optB86b-vdW on r²SCAN geometries run on hexagonal V₂AlC (space group P6₃/mmc), point defect W_Al (remark: not checked against measurements) finished: solution energy (against bulk W and bulk Al) = 1.34 eV
r²SCAN ΔSCF run on a-InZnO (In:Zn = 2:1), O atom (neighbours In at 2.04 Å (which has 4 O), In at 2.11 Å (6 O), In at 2.20 Å (5 O); 2.5 Å from the defect) at interstitial H (charge -1; as H on metal; nearest metals In at 1.8 Å, In at 1.8 Å, In at 3.2 Å, In at 3.5 Å and In at 3.6 Å) (remark: not checked against measurements; a learned potential made the glass; usually not the lowest form at this charge; includes a lasting rearrangement of the glass; without the cell's charged background, about 0.2 eV higher per unit of positive charge) finished: core-level O 1s binding-energy shift (relative to its element's mean in the defect-free film) = -0.55 eV
detailed balance with unit sticking on RPBE//rev-vdW-DF2 run on EtCpH adsorbed on Al-terminated NiAl(100), EtCpH: 1-ethylcyclopentadiene (remark: the same calculation in rev-vdW-DF2 missed its lab check on binding energies) finished: log10 of the desorption rate constant in s⁻¹ (200 °C) = 5.5, log10 of the desorption rate constant in s⁻¹ (300 °C) = 7.9, log10 of the desorption rate constant in s⁻¹ (400 °C) = 9.6
B3LYP-D4/C-PCM run on TS2 of the aqueous Sc(OH)₂(H₂O)-NHSc(OH)₂(H₂O) + HF + H₃O⁺ reaction (Sc–N cleavage, cluster model of ScN), 3 further explicit waters, etchant at 1 mol/L, its parts already together, a path on which the metal first binds the new group; at this point: Sc-N breaks and H transfer finished: Sc-N distance (bond to the leaving group) = 2.711 Å, magnitude of the imaginary frequency = 843 cm-1
HSE06 + one-dimensional multiphonon theory run on c-Si, Al_Si–Cᵢ center, total magnetization (μB): 1 for q = 0, 0 for q = -1, metastable minimum for q = -1 (remark: such values missed their lab check badly, and real capture can be far faster) finished: direct multiphonon capture cross-section at 300 K (electron capture at charge 0) = 4.1e-15 cm², direct multiphonon capture cross-section at 150 K (electron capture at charge 0) = 3.8e-15 cm², direct multiphonon capture cross-section at 450 K (electron capture at charge 0) = 4.3e-15 cm², direct multiphonon capture coefficient at 300 K (electron capture at charge 0) = 8.6e-08 cm³/s, activation energy of the capture cross-section near 300 K (electron capture at charge 0) = 0.00 eV
r2SCAN run on 4H-SiC, Si_C–Oᵢ center, k configuration on the C sublattice, M(q = +1) = 1 μ_B, M(q = 0) = 0 μ_B (remark: one charge is never the lowest (negative U); this method missed its lab check) finished: transition level above valence band (+1/0) = 0.76 eV, transition level below conduction band (+1/0) = 1.85 eV
PBEsol run on hexagonal Ru (space group P6₃/mmc), Mn impurity on the (0001) surface, unreconstructed vicinal (01-19), alternating A/B steps, avg. terrace width 10.5 Å, Mn site: step-attached adatom at close-packed A step (square microfacet), step coverage: 1 Mn/8.1 Å finished: height above the unrelaxed step edge = -0.17 Å, offset from the unrelaxed step edge towards the lower terrace = 2.19 Å, shortest Mn-Ru distance = 2.46 Å
HISS run on m-ZrO₂, point defect Ni_Zr, total spin moment of 2 μB in the 0 charge state and 1 μB in the -1 charge state (remark: the same atoms are lower as another defect; a lower electronic state was found; such barriers missed their lab check, and real ones can be far lower) finished: Marcus capture barrier (electron capture at charge 0) = 1.50 eV
rev-vdW-DF2 on r²SCAN+rVV10 geometries run on porous organosilicate glass (SiCOH) with two methyl groups to three Si (modelled as Si27C18O45H54), reaction Si-O + H2S → Si-SH + H-O of one molecule with one Si-O bond, at one 1.62 Å bond picked as typical, with the attacked Si bonded to 3 O and 1 C, and the leaving O to 2 Si at an angle of 141° to the bond (remark: not checked against measurements; the glass is a bond-switching model) finished: energy of the molecule beside the bond before it reacts (relative to the free gas and the empty glass) = -0.29 eV
LC-ωPBE-D3(BJ)/SMD//B3LYP-D4 run on the aqueous cleavage of the Si-N bond of Si(NH2)(OH)2-NH2 (a cluster model of silicon nitride) by water (helped by H3PO4), 3 further explicit waters, etchant at 1 mol/L, associative path (remark: this method missed its lab check) finished: Gibbs energy of the second transition state relative to the separated reactants (2 H transfers, 25 °C) = -19.8 kJ/mol
HSE06 ΔSCF on r²SCAN+rVV10 geometries run on fluorinated m-HfO₂(-111) at a coverage of 18.3 F atoms nm⁻², C atom (bonded to 2 H, C and Zn; C-C 1.53 Å, C-Zn 1.96 Å) of intact adsorbed ZnEt2, surface coverage 0.76 nm⁻² (remark: not checked against measurements; the surface is metastable, as it has a lower form; a bond of the surface opens) finished: core-level C 1s binding-energy shift (relative to C bonded to 2 H, C and Zn in gaseous ZnEt2) = 0.21 eV
HSE06 run on tetragonal SrTiO₃ (space group I4/mcm), Mg_Ti–V_O center, charge +1, spin 1/2, on the O site with 4 Sr and 2 Ti at a mean 2.49 Å, about C1 symmetry, nucleus: Sr with 12 O at 2.63 to 2.93 Å, 2.89 Å from the atom with the most spin (remark: this charge is never the stable one; some of the distortion may be the host's own; the isotropic part lacks core polarization) finished: principal ⁸⁷Sr hyperfine value (smallest in size) = 2.90 MHz, principal ⁸⁷Sr hyperfine value (middle in size) = 3.09 MHz, principal ⁸⁷Sr hyperfine value (largest in size) = 3.66 MHz
transition-state theory on HSE06-D3(BJ) on r²SCAN+rVV10 geometries run on one Cl atom + pristine monolayer graphene (free-standing) (remark: not checked against measurements; bonds of the sheet break open; the atom probably desorbs more easily than it passes; rough, by a factor of ten or more; no tunnelling) finished: log10 of the rate of crossing the barrier through the sheet in s⁻¹ (from where it lands, 25 °C) = -226.9, log10 of the rate of crossing the barrier through the sheet in s⁻¹ (from where it lands, 400 °C) = -94.6
ωB97X-D3(BJ) run on reaction of Ta(N(CH₃)₂)5 with BH₃ in the gas phase to give TaH(N(CH₃)₂)4 and BH₂N(CH₃)₂ finished: reaction entropy at 298 K and 1 bar = 38.0 J/(mol K), zero-point contribution to the reaction enthalpy = 8.8 kJ/mol
G0W0@ωB97X-D3(BJ)//ωB97X-D3(BJ) run on gaseous Ru(acac)2(CO)2, name: bis(acetylacetonato)dicarbonylruthenium (remark: not checked against measurements) finished: binding energy of occupied level 13 (counted from the highest, with levels of like energy grouped) = 13.6 eV, binding energy of occupied level 14 (counted from the highest, with levels of like energy grouped) = 13.7 eV, binding energy of occupied level 15 (counted from the highest, with levels of like energy grouped) = 13.9 eV, binding energy of occupied level 16 (counted from the highest, with levels of like energy grouped) = 14.2 eV, binding energy of occupied level 17 (counted from the highest, with levels of like energy grouped) = 14.4 eV, binding energy of occupied level 18 (counted from the highest, with levels of like energy grouped) = 14.8 eV
DD-PBE0 on HSE06 geometries run on HfZrO₄ (space group Pc), La_Zr–Ta_Hf center, polar orthorhombic phase, alternating Hf/Zr (001) layers, charge state -1, S = 1/2, approximately C1 symmetry finished: net spin on all the Hf atoms = 0.01 electrons, net spin on all the La atoms = 0.00 electrons, net spin on all the O atoms = 0.23 electrons, net spin on all the Ta atoms = 0.67 electrons, net spin on all the Zr atoms = 0.08 electrons
r²SCAN+rVV10 run on otherwise clean GaAs(111)A-2×2, reaction PH3(g) + Cl* → PH2* + HCl(g) (exchange with a surface group; the molecule's H atom bonds to the surface group's Cl atom, and the rest of the molecule stays on the surface) at a surface Ga atom, a neighbouring As bears H, 1.66 nm² cell (remark: the saddle may be that of another motion) finished: H-Cl distance at the transition state (a bond that the reaction forms) = 1.31 Å, P-H distance at the transition state (a bond that the reaction breaks) = 2.94 Å, Ga-Cl distance at the transition state (a bond that the reaction breaks) = 2.75 Å, lower bound on the transition state's imaginary frequency = 192 cm-1
RPBE//r²SCAN+rVV10 run on ScF3(100) at its fivefold site, reaction Sc* + F* + H2O(g) → Sc(OH)* + HF(g) at a top Sc atom (originally bonded to 5 F), 1.62 nm² cell (remark: not checked against measurements; includes a rearrangement of the surface) finished: reaction energy of the ligand's uptake = 0.65 eV
HSE06 + one-dimensional multiphonon theory run on zincblende InP, point defect Ru_In, total spin moment of 0 μB in the +1 charge state and 1 μB in the 0 charge state (remark: from an extrapolated curve; other routes probably dominate; such values missed their lab check badly, and real capture can be far faster) finished: direct multiphonon capture cross-section at 300 K (electron capture at charge +1) = 5.8e-18 cm², direct multiphonon capture cross-section at 150 K (electron capture at charge +1) = 1.1e-18 cm², direct multiphonon capture cross-section at 450 K (electron capture at charge +1) = 1.3e-17 cm², direct multiphonon capture coefficient at 300 K (electron capture at charge +1) = 2.4e-10 cm³/s, activation energy of the capture cross-section near 300 K (electron capture at charge +1) = 0.06 eV
LDA run on polar orthorhombic (Pca21) ZrO2 with Gd on 12.5% of the cation sites and compensating vacancies on 3.12% of the O sites, (001) film at +2% biaxial strain, one quasi-random Zr28Gd4O62 cell, single domain, axis 1 the long one and 3 along the polarization as counted from fluorite (remark: not checked against measurements; a more distorted form of the stress-free polar phase is lower) finished: elastic constant C11 = 303 GPa, elastic constant C22 = 341 GPa, elastic constant C33 = 336 GPa, elastic constant C23 = 122 GPa, elastic constant C13 = 112 GPa, elastic constant C12 = 110 GPa
r2SCAN run on cubic InAs (space group F-43m), fully relaxed (111)[-1-12] shear deformation finished: strain energy (at 1.4% shear strain) = 0.4 meV/atom, strain energy (at 3.5% shear strain) = 2.5 meV/atom, strain energy (at 7% shear strain) = 10.4 meV/atom, strain energy (at 10.5% shear strain) = 24.2 meV/atom, strain energy (at 14% shear strain) = 44.1 meV/atom, strain energy (at 17.5% shear strain) = 70.4 meV/atom
RPBE//r²SCAN+rVV10 run on bare rutile GeO2(110), etch step Br2(g) → Br (on 1 Ge) + Br (on 1 O) (Br2 breaking its Br-Br bond), 1.07 nm² cell (remark: not checked against measurements; may be too low, as electrons may enter the slab's coarsely sampled conduction band; sensitive to the slab's thickness) finished: activation barrier (from the adsorbed state) = 1.41 eV, transition-state energy (relative to the separated reactants) = 1.49 eV, reverse barrier = 0.79 eV, overall barrier (largest rise from any state to a later one) = 1.49 eV
PBE0-D3(BJ)//ωB97X-D3(BJ) run on gas-phase insertion MoCp2Cl2 + SiCl2 → Mo(SiCl3)Cp2Cl (remark: the same calculation in ωB97M-V missed its lab check on activation energies; spin-contaminated) finished: activation enthalpy at 298 K (from separated reactants, singlet path) = -17.4 kJ/mol
PW6B95-D3(BJ)//ωB97X-D3(BJ) run on the gas-phase abstraction Ti(CH3)Cl3 + Cl → Ti(CH2)Cl3 + HCl (remark: the same calculation in ωB97M-V missed its lab check on activation energies) finished: activation enthalpy at 298 K (from separated reactants, doublet path) = -12.5 kJ/mol
HSE06-D3(BJ)//r²SCAN+rVV10 run on GaN(0001) surface with 3/4 ML NH₂ and 1/4 ML NH₃ atop the surface Ga atoms, etch step *Ga + *NH2 + HCl(g) → *Ga-Cl + NH3(g) (HCl turning NH2 into NH3), 1.05 nm² surface cell (remark: not checked against measurements; a higher saddle may lie on the way; the polar slab has an unscreened field; the saddle covers only a later part of the step; the saddle may be that of another motion) finished: activation barrier (from the start of the path) = 1.21 eV, transition-state energy (relative to the separated reactants) = 0.28 eV
r²SCAN+rVV10 run on Pca2₁ HfO₂ with 6.25% Gd on cation sites, compensated by vacancies on 1.56% of O sites, on a (001) polar-phase template at -2% epitaxial strain, in its own energetically favored orientation, one Hf₃₀Gd₂O₆₃ quasirandom configuration (remark: not checked against measurements) finished: shortest edge of the pseudocubic cell = 4.936 Å, middle edge of the pseudocubic cell = 5.146 Å, longest edge of the pseudocubic cell = 5.272 Å
B3LYP-D4/C-PCM with no outer waters run on [Co(C₁₀H₈N₂)(H₂O)₄]²⁺(aq), octahedral, quartet, ligand bound by 2 ring N; ligand, in any protonation state: 2,2′-bipyridine finished: bond length from Co to the ligand's ring N = 2.104 Å, shortest bond length from Co to water = 2.136 Å, longest bond length from Co to water = 2.166 Å
PBEsol run on substitution of Si by Al at the coincidence interface formed by the Si-terminated (111) surface of CoSi₂ and the N-terminated (0001) surface of WC-type TaN, solute coverage 1 atom per 0.86 nm², 7:12 coincidence cell, 10.9° rotation, TaN strained -2.2% and -2.2% (remark: the same calculation in r2SCAN missed its lab check; an idealized interface, with no sites tried inside the TaN; a lower structure may exist; the clean interface may be only metastable; the conductor would break within itself first; the fracture surfaces are metastable) finished: Rice-Wang change in the work of separation per solute atom (negative if embrittling) (solute on the TaN fracture surface) = -0.12 eV
RPBE on rescaled r²SCAN geometries run on trigonal Ta₂C (space group P-3m1), interstitial O (Oᵢ) diffusion (remark: not checked against measurements) finished: migration barrier for diffusion in three dimensions (without zero-point energy) = 4.33 eV, migration barrier for diffusion in three dimensions (with zero-point energy from r2SCAN) = 4.27 eV
PBEsol run on W (space group Im-3m), Ar on W's site at the ⟨100⟩ edge dislocation, Burgers vector ⟨100⟩, line along ⟨011⟩, glide plane (011), one defect per 8.9 Å of line finished: distance from Ar to its nearest atom (in the bulk) = 2.73 Å, Löwdin charge of Ar (in the bulk) = 0.47 e
ωB97X-D3(BJ) run on the gas-phase protolysis Ta(N(CH3)2)5 + N2H4 → Ta(N(CH3)2)4(NH2NH) + HN(CH3)2 finished: activation entropy at 298 K and 1 bar (from separated reactants, singlet path) = -193.8 J/(mol K), zero-point contribution to the activation enthalpy (from separated reactants, singlet path) = -0.1 kJ/mol
r2SCAN run on a-InGaO (In:Ga = 1:5), O atom (of a hydroxyl; neighbours Ga at 1.95 Å (which has 5 O), Ga at 2.18 Å (5 O); H at 0.965 Å; 0.97 Å from the defect) at interstitial H (charge -1; as a hydroxyl; nearest metals Ga at 2.6 Å, Ga at 2.7 Å, Ga at 2.8 Å, Ga at 2.9 Å and Ga at 3.0 Å) (remark: not checked against measurements; a learned potential made the glass; metals trap two of the electrons, and in HSE06 such forms are almost never as stable as charge +1; includes a lasting rearrangement of the glass; without the cell's charged background, about 0.2 eV higher per unit of positive charge; with the core hole its sign may differ) finished: initial-state O 1s binding-energy shift (relative to its element's mean in the defect-free film) = -0.16 eV, initial-state O 1s binding-energy shift (relative to the same atom without the defect) = -0.13 eV